At the TM level, a N$_{i}^{0}$ center in Ti$_5$GeSi$_2$ [Fmmm, No. 69] (32-atom simulation cell, with respect to the elemental phases) (remark: doubtful: it includes the strain energy of another functional's geometry) shows an E$_f$ of -1.1 eV.
At the r²SCAN+SOC level, a H$_{i}^{0}$ center in K$_2$Mo$_3$As$_3$ [P$\bar{6}$m2, No. 187] (32-atom simulation cell, with respect to the elemental phases) shows an E$_f$ of -0.6 eV.
According to PET-OMat-S+D3(BJ) (machine-learned potential), a neutral As-on-In antisite in In3Ga4As7 [R3] (28-atom cell, from the pure elements) has an E$_f$ of 1.6 eV.
According to DFT-PBEsol, a neutral P-on-Al antisite (site 3 of 6) in Al3PAs2 [Pm] (48-atom cell, from the pure elements) has an E$_f$ of 2.6 eV.
According to DFT (LDA), a V$_{Sc}^{0}$ center (next to 2 Ir) in Sc$_2$IrPtIn$_4$ [Amm2, No. 38] (24-atom simulation cell, with respect to the elemental phases) (remark: doubtful: it includes the strain energy of another functional's geometry) has an E$_f$ of 3.0 eV.
According to DFT-PBEsol, a S$_{i}^{0}$ center in Cd$_3$Hg$_3$S$_5$Se [P1, No. 1] (36-atom simulation cell, with respect to the elemental phases) has an E$_f$ of 1.4 eV.
At the DFT-HSE06 level, a V$_{Mg}^{0}$ center (site 3 of 3) in SrMg$_6$Ga$_2$ [P4/mmm, No. 123] (36-atom simulation cell, with respect to the elemental phases) (remark: doubtful: it includes the strain energy of another functional's geometry) shows an E$_f$ of 1.3 eV.
According to PET-OMat-S (machine-learned potential), a V$_{K}^{0}$ center (site 1 of 2) in K$_2$TlSbCl$_6$ [R3, No. 146] (30-atom simulation cell, with respect to the elemental phases) has an E$_f$ of 3.8 eV.
According to DFT (LDA), a Ga$_{Mg}^{0}$ center in MgZrGa$_6$ [P4/mmm, No. 123] (32-atom simulation cell, with respect to the elemental phases) (remark: doubtful: it includes the strain energy of another functional's geometry) has an E$_f$ of 0.5 eV.
At the DFT-HSE06 level, a Ni$_{Mg}^{0}$ center in Mg$_2$Ni$_3$In$_3$ [P6$_3$/mcm, No. 193] (32-atom simulation cell, with respect to the elemental phases) (remark: doubtful: it includes the strain energy of another functional's geometry) shows an E$_f$ of 0.9 eV.
At the N12 level, a neutral As-on-Sb antisite in Al6As5Sb [Pmm2] (48-atom cell, from the pure elements) (remark: doubtful: it includes the strain energy of another functional's geometry) shows an E$_f$ of -0.6 eV.
According to r²SCAN+D3(BJ), a Sn$_{S}^{0}$ center (site 3 of 3) in Sn$_4$S$_3$Se$_4$Te [Pm, No. 6] (24-atom simulation cell, with respect to the elemental phases) has an E$_f$ of 1.8 eV.